Compound & Symmetry & Case & Theory & Remark & Result \\
\hline
gas-phase dissociative electron attachment e⁻ + Ta(O)Me2 → TaMe2 + O⁻ & - & - & ωB97M-V//ωB97X-D3(BJ) & not checked against measurements & reaction threshold energy from thermochemistry at 0 K 6.66 eV \\
tellurobismuthite (Bi2Te3) & - & point defect Cl_i & DD-RSH-CAM & this charge state isn't settled & shortest Cl–Te separation, defect charge +1 2.58 Å \\
gaseous SnMe3(vinyl) & - & name: trimethyl(vinyl)tin & ωB97M-V//ωB97X-D3(BJ) & not checked against measurements & vertical IE 9.44 eV; IE_ad 8.57 eV \\
isolated system of one neutral neon atom and one neutral barium atom & - & lowest electronic state found & scalar-relativistic r2SCAN & the basis may hold a barely bound electron too tightly & highest occupied molecular orbital energy at a separation of 0.35 Å -0.49 eV \\
wurtzite-structure AlN with 12.5% of its cation sites occupied by Sc & - & stress-free, one quasi-random Al42Sc6N48 cell, uniform polarization reversal through the layered hexagonal structure & GGA-PBEsol & not checked against measurements & barrier height for polarization switching 131.9 meV per formula unit; energy offset of the reversed-polarization state from the starting state, without dopant migration 1.0 meV per formula unit \\
Cu_6/Si(100)-p(2×2), clean, asymmetric dimers & - & lowest form found, unreacted with the surface & GGA-PBEsol & the same calculation in r2SCAN+rVV10 missed its lab check; an atom lies within the surface; rests on an intact structure that is metastable against reacting with the surface; a cluster fell apart in this method & energy required to detach a single atom from the cluster onto the bare surface as an isolated adatom 1.01 eV \\
bare molybdenum(110) & - & reaction [C2H5O]* + MoO2Cl2 → Cl* + [C2H5O]MoO2Cl* at a full inhibitor layer of ethanol (bound by EtOH → C2H5O* + ½ H2; 5.9 per nm²), 1.54 nm² cell & r2SCAN+rVV10 & not checked against measurements; other bonds change too; the separated products may be too high & reaction energy between isolated reactants and isolated products -0.58 eV \\
α-cristobalite SiO2(101) terminated by 4.9 non-geminal single silanol groups per nm² & - & reaction O-Si(nPr)Cl2* + H → O-Si(nPr)Cl* + HCl (ligand's removal by a hydrogen atom; following O-H* + Si(nPr)Cl3 → O-Si(nPr)Cl2* + HCl; the grafted Si is bonded to one O of the surface), 1.63 nm² cell & r2SCAN+rVV10 & not checked against measurements & activation energy from the adsorbed state 0.64 eV; saddle-point energy relative to the separated reactants 0.60 eV; backward barrier from the adsorbed products 0.51 eV; overall kinetic barrier for reaction and desorption (largest cumulative climb between any state and a later one) 0.64 eV \\
benzene adsorbed on fluorinated α-Al2O3(0001), with 15.3 bridging F per nm² & - & coverage 0.73 per nm², intact & r2SCAN+rVV10 & - & adsorbate net charge from Bader analysis 0.04 e; vacuum-level change caused by the adsorbate 0.00 eV \\
bare a-HfO2 & - & etch step CHF3(g) → CF2 (near the surface, with no covalent bond to it) + F (on 1 Hf) + H (on 1 O) (CHF3 breaking its C-F bond), 1.19 nm² cell & transition-state theory on HSE06-D3(BJ)//r2SCAN+rVV10 & not checked against measurements; one patch of a glass that a learned potential made & lg(r/s⁻¹) per free surface site at 250 °C, starting from the gas at a pressure of 1 Torr 3.9; lg(r/s⁻¹) per free surface site at 600 °C, starting from the gas at a pressure of 1 Torr 3.4; lg(k/s⁻¹) at 25 °C, reactant already adsorbed 4.5; lg(k/s⁻¹) at 250 °C, reactant already adsorbed 8.1; lg(k/s⁻¹) at 600 °C, reactant already adsorbed 10.0 \\
clean (110) surface of tungsten & - & surface W atom (bonded to 10 W, and to Ru of the adsorbate; 0.1 Å above the adsorbate-free surface's top heavy atom) beside intact adsorbed RuCp2, coverage 0.88 per nm² & RPBE ΔSCF on r2SCAN+rVV10 geometries & its lab check passed, but had no case like this; partly dissociated, with a bond stretched by over 18% & W 4f7/2 BE (vs. E_F, one-point calibration to experiment) 31.29 eV; W 4f7/2 binding energy shift relative to the substrate peak -0.10 eV \\
As in place of one Nb atom 1.2 Å below the Si-terminated NbSi2(10-12) surface & - & As relaxes off the site & rev-vdW-DF2 & this method missed its lab check on pure metals; metastable, as a structure with a displaced host atom lies lower; reference state: metastable, as a structure with a displaced host atom lies lower & E_seg (vs. equivalent site 4.1 Å deep, negative when this site is preferred) -1.90 eV \\
gaseous CrO(OH) & - & name: hydroxooxochromium & ωB97X-D3(BJ) & - & harmonic vibrational wavenumber (mode 1 of 6, in increasing order) 163 cm-1; harmonic vibrational wavenumber (mode 2 of 6, in increasing order) 417 cm-1; harmonic vibrational wavenumber (mode 3 of 6, in increasing order) 513 cm-1; harmonic vibrational wavenumber (mode 4 of 6, in increasing order) 740 cm-1; harmonic vibrational wavenumber (mode 5 of 6, in increasing order) 1036 cm-1; harmonic vibrational wavenumber (mode 6 of 6, in increasing order) 3970 cm-1 \\
amorphous InGaZnO4 cooled from the melt at 3 K/ps & - & O atom (neighbours In at 2.08 Å (which has 5 O), In at 2.12 Å (5 O), In at 2.17 Å (6 O); 2.54 Å from the defect) at an O vacancy holding two H (charge 0; as two H on metals; the missing O was bonded to 1 In, 1 Ga and 2 Zn; nearest metals Ga at 1.9 Å, Zn at 2.2 Å, In at 2.4 Å, Zn at 2.5 Å and Ga at 3.5 Å) & LAK ΔSCF on r2SCAN geometries & not checked against measurements; a learned potential made the glass & O 1s chemical shift in binding energy, referenced to the average of all O sites in the defect-free film -0.35 eV \\
orthorhombic LaPt & #63 & r2SCAN structure, axes a < c < b & GGA-PBEsol & - & ballistic conductance per unit area across the (001) plane 0.778 ×10¹⁵ S/m²; ballistic conductance per unit area across the (100) plane 0.610 ×10¹⁵ S/m²; ballistic conductance per unit area across the (010) plane 0.532 ×10¹⁵ S/m²; ballistic conductance per unit area across the (110) plane 0.620 ×10¹⁵ S/m²; ballistic conductance per unit area across the (101) plane 0.727 ×10¹⁵ S/m²; ballistic conductance per unit area across the (011) plane 0.745 ×10¹⁵ S/m² \\
gas-phase reaction HfEtCl3 → HfEtCl2 + Cl & - & - & a collision-limit estimate on ωB97M(2)//PBE0-D3(BJ) & not checked against measurements & log10 of an upper bound on the high-pressure rate constant in s⁻¹ at 200 °C -40.7; log10 of an upper bound on the high-pressure rate constant in s⁻¹ at 300 °C -30.6; log10 of an upper bound on the high-pressure rate constant in s⁻¹ at 400 °C -23.5 \\